Simulation summary

* adsorbed O atom on C<sub>2</sub>H<sub>5</sub>-precovered Ru(0001), C<sub>2</sub>H<sub>5</sub> precoverage 5.9 × 10¹⁴ cm⁻², 1.02 nm² cell: rev-vdW-DF2 shortest interfacial O–Ru bond, adsorbate O to surface Ru 1.99 Å